La2PtGe2 (I41/amd); PBEsol; formation energy: -0.97 eV/atom